First-principles data

rVV10 run on SnGeSb4Te8 (Pm) finished: lowest zone-center optical phonon frequency (negative if imaginary) = 31.39 1/cm
DFT (PBEsol) run on Al2HfSc4 (R-3m, No. 166) finished: lowest zone-center optical phonon frequency (negative if imaginary) = 114.3 1/cm
MACE-MPA-0 (machine-learned potential) run on AuBa2O4 (I4/mmm, No. 139) finished: lowest zone-center optical phonon frequency (negative if imaginary) = 72.15 1/cm
PET-OMat-S (machine-learned potential) run on AsSbSc2 (R-3m, No. 166) finished: lowest zone-center optical phonon frequency (negative if imaginary) = 134.1 1/cm
DFT (PBEsol) run on BaBr6Ca2 (P-31m, No. 162) finished: lowest zone-center optical phonon frequency (negative if imaginary) = 19.58 1/cm, ε_∞ (isotropic average) = 3.163, directionally averaged long-wavelength refractive index = 1.779, double refraction (n_e − n_o) = -0.020
DFT (PBEsol) run on Pt3Zn2 (R-3m, No. 166) finished: lowest zone-center optical phonon frequency (negative if imaginary) = 48.24 1/cm
DFT (PBEsol) run on BiCsNa2 (P-3m1, No. 164) finished: lowest zone-center optical phonon frequency (negative if imaginary) = 27.26 1/cm
MACE-MPA-0 (machine-learned potential) run on As2Cs2Ga2O (C2/m, No. 12) finished: lowest zone-center optical phonon frequency (negative if imaginary) = 55.92 1/cm
DFT (PBEsol) run on AgHfInPd (F-43m, No. 216) finished: lowest zone-center optical phonon frequency (negative if imaginary) = 103.5 1/cm
DFT (PBEsol) run on MgHg2ZnS4 (R3m) finished: lowest zone-center optical phonon frequency (negative if imaginary) = 22.20 1/cm
SevenNet-l3i5 (machine-learned potential) run on Ag2InBS4 (I-4) finished: lowest zone-center optical phonon frequency (negative if imaginary) = 29.92 1/cm
PET-MAD-S 1.6 (machine-learned potential) run on Rh7Pt2 (P-31m) finished: lowest zone-center optical phonon frequency (negative if imaginary) = 86.86 1/cm
PET-OMat-S (machine-learned potential) run on TiTaMo4 (Cmmm) finished: lowest zone-center optical phonon frequency (negative if imaginary) = 147.4 1/cm
SevenNet-0+D3(BJ) (machine-learned potential) run on BaNOY (Pca21, No. 29) finished: lowest zone-center optical phonon frequency (negative if imaginary) = 53.36 1/cm
SevenNet-0 (machine-learned potential) run on Cs2F6Hg (Fm-3m, No. 225) finished: lowest zone-center optical phonon frequency (negative if imaginary) = -36.37 1/cm
DFT (PBEsol) run on NbSnTiV (F-43m, No. 216) finished: lowest zone-center optical phonon frequency (negative if imaginary) = 170.4 1/cm
DFT (PBEsol) run on AuBi2Sb (R-3m, No. 166) finished: lowest zone-center optical phonon frequency (negative if imaginary) = 70.41 1/cm
rVV10 run on MnS6Te2 (C2/m, No. 12) finished: lowest zone-center optical phonon frequency (negative if imaginary) = 52.05 1/cm
DFT (PBEsol) run on Al3AuPt2Zr3 (P-62m, No. 189) finished: lowest zone-center optical phonon frequency (negative if imaginary) = 82.02 1/cm
DFT (PBEsol) run on Al5CoMn4 (P4/mmm, No. 123) finished: lowest zone-center optical phonon frequency (negative if imaginary) = 96.54 1/cm
DFT (PBEsol) run on YRh2PdGa4 (R-3m) finished: lowest zone-center optical phonon frequency (negative if imaginary) = 89.64 1/cm
DFT (PBEsol) run on CuLuO3 (Pnma, No. 62) finished: lowest zone-center optical phonon frequency (negative if imaginary) = 75.80 1/cm
PET-OMat-S (machine-learned potential) run on AlC2Hf (P4/mmm, No. 123) finished: lowest zone-center optical phonon frequency (negative if imaginary) = 189.4 1/cm
DFT (PBEsol) run on AuAg2In (I-4m2) finished: lowest zone-center optical phonon frequency (negative if imaginary) = 81.48 1/cm
PET-OMAD-S (machine-learned potential) run on As4CuPdSr2 (Amm2, No. 38) finished: lowest zone-center optical phonon frequency (negative if imaginary) = 53.67 1/cm
DFT (PBEsol) run on Mo2Si6W (Fmmm, No. 69) finished: lowest zone-center optical phonon frequency (negative if imaginary) = 153.6 1/cm
PET-OMat-S (machine-learned potential) run on Ca3Ge2In3Ni (P-62m, No. 189) finished: lowest zone-center optical phonon frequency (negative if imaginary) = 75.46 1/cm
PET-OMAD-S+D3(BJ) (machine-learned potential) run on Ga6SSe3Te2 (Cm, No. 8) finished: lowest zone-center optical phonon frequency (negative if imaginary) = 46.73 1/cm
PET-MAD-S 1.6 (machine-learned potential) run on CGaV2 (R-3m, No. 166) finished: lowest zone-center optical phonon frequency (negative if imaginary) = 133.8 1/cm
SevenNet-0 (machine-learned potential) run on Mg6Pt2Ag (P-3m1) finished: lowest zone-center optical phonon frequency (negative if imaginary) = 18.45 1/cm
MACE-MPA-0 (machine-learned potential) run on IrPd2Te6 (P-31m) finished: lowest zone-center optical phonon frequency (negative if imaginary) = 64.34 1/cm
PET-MAD-S 1.6+D3(BJ) (machine-learned potential) run on Cd3Hg2S4Se (I-4m2, No. 119) finished: lowest zone-center optical phonon frequency (negative if imaginary) = 14.60 1/cm